DFT results

orthorhombic EuCr2B6 (space group Immm)
functional: DFT (r2SCAN)
states at the Fermi level: 0.38 per eV per atom

hexagonal Ag3Bi (space group P6_3/mmc)
functional: DFT (r2SCAN)
states at the Fermi level: 0.27 per eV per atom

tetragonal Y2Ni4CuGe3 (space group P-4m2)
functional: DFT (r2SCAN)
states at the Fermi level: 0.64 per eV per atom

orthorhombic FePS (space group Pmn2_1)
functional: DFT (r2SCAN)
states at the Fermi level: 0.15 per eV per atom

NiVTe5 (space group Cmcm)
functional: r2SCAN+rVV10
states at the Fermi level: 0.32 per eV per atom

hexagonal Sc3AuC (space group P-6)
functional: DFT (r2SCAN)
states at the Fermi level: 0.90 per eV per atom

MnAl12 (space group Im-3)
functional: DFT (r2SCAN)
states at the Fermi level: 0.29 per eV per atom

monoclinic Ca2Rh3Ir3B4 (space group P2/m)
functional: DFT (r2SCAN)
states at the Fermi level: 0.17 per eV per atom

trigonal LiAc6Si2S14 (space group P3)
functional: r2SCAN+rVV10
states at the Fermi level: 0.47 per eV per atom

CaMg9Pd3 (space group C2/m)
functional: DFT (r2SCAN)
states at the Fermi level: 0.40 per eV per atom

tetragonal Ba2AgZn3Bi4 (space group P-4m2)
functional: r2SCAN+rVV10
states at the Fermi level: 0.30 per eV per atom

tetragonal TiFeRh2 (space group P4/mmm)
functional: DFT (r2SCAN)
states at the Fermi level: 0.77 per eV per atom

orthorhombic Ca7Pt2Ag2 (space group Imm2)
functional: DFT (r2SCAN)
states at the Fermi level: 0.49 per eV per atom

hexagonal Ca3CuGa3Si2 (space group P-62m)
functional: DFT (r2SCAN)
states at the Fermi level: 0.18 per eV per atom

orthorhombic Mg5AgIn2 (space group Imm2)
functional: DFT (r2SCAN)
states at the Fermi level: 0.30 per eV per atom

tetragonal LaNi2Ge2 (space group I4/mmm)
functional: DFT (r2SCAN)
states at the Fermi level: 0.79 per eV per atom

orthorhombic ZnBiP14 (space group Pnma)
functional: DFT (r2SCAN)
states at the Fermi level: 0.23 per eV per atom

YAgIn2 (space group I4/mmm)
functional: DFT (r2SCAN)
states at the Fermi level: 0.31 per eV per atom

hexagonal Ca3PdIn3Sn2 (space group P-62m)
functional: DFT (r2SCAN)
states at the Fermi level: 0.27 per eV per atom

orthorhombic Ca3AgIn2 (space group Cmmm)
functional: DFT (r2SCAN)
states at the Fermi level: 0.52 per eV per atom

V3Pd13 (space group Amm2)
functional: DFT (r2SCAN)
states at the Fermi level: 0.73 per eV per atom

ScTi2In (space group Ama2)
functional: DFT (r2SCAN)
states at the Fermi level: 0.44 per eV per atom

orthorhombic CaPd2Ag10 (space group Fmmm)
functional: DFT (r2SCAN)
states at the Fermi level: 0.30 per eV per atom

orthorhombic PaCo5P2 (space group Immm)
functional: DFT (r2SCAN)
states at the Fermi level: 0.48 per eV per atom